First-principles data

At the rev-vdW-DF2 level, the reaction Ru(C6H6)(tmm)* → Ru(tmm)* + C6H6* on Ru(0001) precovered with 7.5 NH per nm² (1.59 nm² cell, tmm: trimethylenemethane) (remark: this method missed its lab check on clean surfaces' barriers; the layer has a lower arrangement that the search missed; the path may rise further; only an estimate, as no saddle converged) shows an activation energy (E_a) relative to the adsorbed reactant state of 1.04 eV. According to optB88-vdW//rev-vdW-DF2, the reaction NH2* → NH* + H* on Al/Cu-terminated θ-CuAl2(101) (remark: the same calculation in rev-vdW-DF2 missed its lab check) has an activation energy (E_a) relative to the adsorbed reactant state of 1.40 eV. According to RPBE//rev-vdW-DF2, MoF₆* → MoF₅* + F* on Mo(321) already carrying 10.8 × 10¹⁴ NH/cm² (1.11 nm² surface supercell) (remark: the layer rearranges into a higher form than its reference, and a lower one may exist; further bonds break past the saddle) has an activation energy (E_a) relative to the adsorbed reactant state of 1.97 eV and an apparent activation barrier, referenced to the gas-phase reactant of 0.22 eV. At the rev-vdW-DF2 level, the elementary step C₂H₅* + * → C₂H₄* + H* on Ir(100) (remark: this method missed its lab check) shows an activation energy (E_a) relative to the adsorbed reactant state of 0.25 eV. According to r²SCAN+rVV10//rev-vdW-DF2, the reaction Rh(hfac)(CO)2* → Rh(CF3C(O)CC(CF3)O)(CO)2* + H* on Rh(100) (hfac: hexafluoroacetylacetonate) (remark: the same calculation in rev-vdW-DF2 missed its lab check) has an activation energy (E_a) relative to the adsorbed reactant state of 1.20 eV and an apparent activation barrier, referenced to the gas-phase reactant of -4.00 eV. According to rev-vdW-DF2, the reaction AlH(CH3)2* → Al(CH3)2* + H* on Al-terminated RuAl(100) precovered with 2.5 Me-amd per nm² (1.61 nm² cell, Me-amd: N,N'-dimethylacetamidinate) (remark: this method missed its lab check on clean surfaces' barriers) has an activation energy (E_a) relative to the adsorbed reactant state of 0.95 eV, a transition-state energy relative to the separately adsorbed products of 0.39 eV and an apparent activation barrier, referenced to the gas-phase reactant of -0.77 eV.